a-GaZnO (Ga:Zn = 1:2), Zn atom (bonded to 3 O and 1 H; to 4 O without the defect; 1.82 Å from the defect) at an O vacancy holding one H (charge +1; as H on metal; the missing O was bonded to 2 Ga and 1 Zn; nearest metals Zn at 1.9 Å, Ga at 2.0 Å, Ga at 2.4 Å, Zn at 3.2 Å and Ga at 3.3 Å); DFT (r2SCAN) (remark: such values missed their lab check; a learned potential made the glass); zinc-67 quadrupolar coupling C_Q -25.4 MHz; η (EFG) 0.42
a-GaZnO (Ga:Zn = 1:5), Zn atom (bonded to 4 O; 2.60 Å from the defect) at an O vacancy (charge 0; the missing O was bonded to 2 Ga and 1 Zn; nearest metals Ga at 1.3 Å, Ga at 1.5 Å, Zn at 2.6 Å, Zn at 3.1 Å and Zn at 3.1 Å); HSE06 on r2SCAN geometries (remark: such values missed their lab check; a learned potential made the glass); zinc-67 quadrupolar coupling C_Q -20.4 MHz